Calculated properties

Crystal; Space group; Theory; Static dielectric constant ε0
Li2Se; #43; DFT-PBEsol; 10.4